Calculated properties

Within AM05, BaZn2Al (space group R-3m) is found to have a formation energy of -0.1 eV/atom.
Pb2Se3 (space group R-3m) was studied in LDA, where its formation energy equals -0.3 eV/atom.